Calculated properties

O-vacancy defect near the Hf₀.₅Zr₀.₅O₂(100) (orthorhombic)/Al₂O₃ (amorphous) interface, d = 2.8 Å from interface 2 into the orthorhombic Hf₀.₅Zr₀.₅O₂ layer, nearest neighbours 2 Hf, 2 Zr; HSE06 hybrid DFT (remark: one site in one model; this method missed its lab check); frozen-geometry 0 → -1 transition level above the valence-band top of orthorhombic Hf₀.₅Zr₀.₅O₂ 5.68 eV; lattice relaxation energy following the vertical 0 → -1 transition 0.51 eV; frozen-geometry -1 → 0 transition level above the valence-band top of orthorhombic Hf₀.₅Zr₀.₅O₂ 4.35 eV; lattice relaxation energy following the vertical -1 → 0 transition 0.82 eV; ΔQ between the relaxed geometries of charge states 0 and -1 2.4 amu^½ Å